At the ωB97M-V/SMD//B3LYP-D4 with no outer waters level, the aqueous conversion of [Zr(C4H4O5)(OH)2(H2O)2] (distorted pentagonal bipyramidal, singlet, ligand bound by 1 alcohol OH and 2 carboxyl O, protonated at coordinated alcohol O) to [Zr(C4H4O5)(OH)2(H2O)] (octahedral, singlet, ligand bound by 1 alcohol OH and 2 carboxyl O, protonated at coordinated alcohol O) (balanced by liquid water; ligand, in any protonation state: L-malate) (remark: not checked against measurements) shows a ΔG° at 25 °C of 0.6 kJ mol⁻¹.

According to LC-ωPBE-D3(BJ)/SMD//B3LYP-D4 with no outer waters, the aqueous conversion of [Y(C2H6O7P2)(H2O)7]⁺ (capped square antiprismatic, singlet, ligand bound by 2 phosphoryl O, protonated at alcohol O and phosphoryl O ×2) to [Y(C2H6O7P2)(H2O)5]⁺ (capped trigonal prismatic, singlet, ligand bound by 2 phosphoryl O, protonated at alcohol O and phosphoryl O ×2) (balanced by liquid water; ligand, in any protonation state: 1-hydroxyethane-1,1-diphosphonate) (remark: not checked against measurements) has a ΔG° at 25 °C of -21.8 kJ mol⁻¹.

According to r²SCAN-D4/SMD//B3LYP-D4 with no outer waters, the aqueous conversion of [Mo(C4H3O6)(OH)(H2O)2] (octahedral, triplet, ligand bound by 1 alcohol O and 2 carboxyl O, protonated at alcohol O) to [MoO(C4H4O6)(H2O)3] (octahedral, singlet, ligand bound by 1 alcohol O and 1 carboxyl O, protonated at alcohol O and carboxyl O) (balanced by liquid water; ligand, in any protonation state: L-tartrate) (remark: not checked against measurements) has a ΔG° at 25 °C of 48.4 kJ mol⁻¹.

At the ωB97M-V/SMD//B3LYP-D4 with 12 explicit outer waters and a learned potential's vibrations level, the aqueous conversion of [TiCl2(OH)3(H2O)]²⁻ (octahedral, doublet) to [TiCl2(OH)3]²⁻ (trigonal bipyramidal, doublet) (stoichiometry completed with H₂O(l)) (remark: not checked against measurements; unsure by about 10 kJ/mol) shows a ΔG° at 25 °C of 15.0 kJ mol⁻¹.

At the r²SCAN-D4/SMD//B3LYP-D4 with no outer waters level, the aqueous conversion of [Bi(C6H6O7)(H2O)5]⁺ (distorted dodecahedral, singlet, ligand bound by 1 alcohol OH and 2 carboxyl O, protonated at carboxyl O and coordinated alcohol O) to [Bi(C6H6O7)(H2O)3]⁺ (pentagonal pyramidal, singlet, ligand bound by 1 alcohol OH and 2 carboxyl O, protonated at carboxyl O and coordinated alcohol O) (balanced by liquid water; ligand, in any protonation state: citrate) (remark: not checked against measurements) shows a ΔG° at 25 °C of 2.8 kJ mol⁻¹.

At the r²SCAN-D4/SMD//B3LYP-D4 with no outer waters level, the aqueous conversion of [Fe(CH2N5)2(H2O)4] (octahedral, quintet, ligand bound by 2 ring N) to [Fe(CH2N5)(CH3N5)(OH)(H2O)2] (trigonal bipyramidal, quintet, ligand bound by 2 ring N, protonated at ring N) (balanced by liquid water; ligand, in any protonation state: 5-aminotetrazolate) (remark: not checked against measurements) shows a ΔG° at 25 °C of 3.3 kJ mol⁻¹.

At the r²SCAN-D4/SMD//B3LYP-D4 with no outer waters level, the aqueous conversion of [Hf(C6H4O2)(OH)(H2O)4]⁺ (pentagonal bipyramidal, singlet, ligand bound by 2 phenolic O) to [Hf(C6H4O2)(OH)(H2O)5]⁺ (dodecahedral, singlet, ligand bound by 2 phenolic O) (balanced by liquid water; ligand, in any protonation state: catecholate) (remark: not checked against measurements) shows a ΔG° at 25 °C of 24.3 kJ mol⁻¹.

According to LC-ωPBE-D3(BJ)/SMD//B3LYP-D4 with no outer waters, the aqueous conversion of [Sn(C2H3N3)2(H2O)3]²⁺ (roughly square pyramidal, singlet, ligand bound by 2 ring N, protonated at ring N ×2) to [Sn(C2H3N3)2(H2O)]²⁺ (trigonal pyramidal, singlet, ligand bound by 2 ring N, protonated at ring N ×2) (balanced by liquid water; ligand, in any protonation state: 1,2,4-triazole) (remark: not checked against measurements) has a ΔG° at 25 °C of -9.8 kJ mol⁻¹.

According to r²SCAN-D4/SMD//B3LYP-D4 with no outer waters, the aqueous conversion of [Ga(C3H4N2)2(OH)(H2O)3]²⁺ (octahedral, singlet, ligand bound by 2 ring N, protonated at ring N ×2) to [Ga(C3H4N2)2(OH)(H2O)2]²⁺ (trigonal bipyramidal, singlet, ligand bound by 2 ring N, protonated at ring N ×2) (balanced by liquid water; ligand, in any protonation state: pyrazole) (remark: not checked against measurements) has a ΔG° at 25 °C of 14.9 kJ mol⁻¹.

According to PBE0-D3(BJ)/SMD//B3LYP-D4 with no outer waters, the aqueous conversion of [Fe(C3H2O4)(OH)(H2O)2]⁻ (trigonal bipyramidal, quintet, ligand bound by 2 carboxyl O) to [Fe(C3H2O4)(OH)(H2O)3]⁻ (trigonal bipyramidal, quintet, ligand bound by 1 carboxyl O) (balanced by liquid water; ligand, in any protonation state: malonate) (remark: not checked against measurements) has a ΔG° at 25 °C of 27.5 kJ mol⁻¹.

At the ωB97M-V/SMD//B3LYP-D4 with no outer waters level, the aqueous conversion of [Bi(C2HO4)(H2O)6]²⁺ (dodecahedral, singlet, ligand bound by 2 carboxyl O, protonated at carboxyl O) to [Bi(C2HO4)(H2O)7]²⁺ (dodecahedral, singlet, ligand bound by 1 carboxyl O, protonated at carboxyl O) (balanced by liquid water; ligand, in any protonation state: oxalate) (remark: not checked against measurements) shows a ΔG° at 25 °C of 21.7 kJ mol⁻¹.

According to ωB97M-V/SMD//B3LYP-D4 with 12 explicit outer waters and a learned potential's vibrations, the aqueous conversion of [Pt(C2H6NO)(OH)3(H2O)] (octahedral, singlet, ligand bound by 1 alcohol O and 1 amine N) to [Pt(C2H7NO)(OH)4(H2O)] (octahedral, singlet, ligand bound by 1 amine N, protonated at alcohol O) (balanced by liquid water; ligand, in any protonation state: ethanolamine) (remark: not checked against measurements; unsure by about 10 kJ/mol) has a ΔG° at 25 °C of 9.0 kJ mol⁻¹.

According to ωB97M-V/SMD//B3LYP-D4 with 12 explicit outer waters and a learned potential's vibrations, the aqueous conversion of [Mn(C4H3O6)(H2O)3]⁻ (octahedral, sextet, ligand bound by 1 alcohol O and 2 carboxyl O, protonated at alcohol O) to [Mn(C4H4O6)(OH)(H2O)3]⁻ (octahedral, sextet, ligand bound by 2 carboxyl O, protonated at alcohol O ×2) (balanced by liquid water; ligand, in any protonation state: L-tartrate) (remark: not checked against measurements; unsure by about 10 kJ/mol) has a ΔG° at 25 °C of 17.0 kJ mol⁻¹.

According to ωB97M-V/SMD//B3LYP-D4 with 12 explicit outer waters and a learned potential's vibrations, the aqueous conversion of [Cd(C6H4O2)2(H2O)2]²⁻ (octahedral, singlet, ligand bound by 4 phenolic O) to [Cd(C6H4O2)2]²⁻ (tetrahedral, singlet, ligand bound by 4 phenolic O) (balanced by liquid water; ligand, in any protonation state: catecholate) (remark: not checked against measurements; unsure by about 10 kJ/mol) has a ΔG° at 25 °C of 16.0 kJ mol⁻¹.

According to LC-ωPBE-D3(BJ)/SMD//B3LYP-D4 with no outer waters, the aqueous conversion of [Bi(C6H4O7)(H2O)3]⁻ (distorted pentagonal pyramidal, singlet, ligand bound by 1 alcohol O and 2 carboxyl O) to [Bi(C6H4O7)(H2O)2]⁻ (square pyramidal, singlet, ligand bound by 1 alcohol O and 2 carboxyl O) (balanced by liquid water; ligand, in any protonation state: citrate) (remark: not checked against measurements) has a ΔG° at 25 °C of -13.0 kJ mol⁻¹.

According to LC-ωPBE-D3(BJ)/SMD//B3LYP-D4 with no outer waters, the aqueous conversion of [La(C6H4O2)2(H2O)5]⁻ (distorted capped square antiprismatic, singlet, ligand bound by 4 phenolic O) to [La(C6H4O2)2(H2O)3]⁻ (capped octahedral, singlet, ligand bound by 4 phenolic O) (balanced by liquid water; ligand, in any protonation state: catecholate) (remark: not checked against measurements) has a ΔG° at 25 °C of -10.8 kJ mol⁻¹.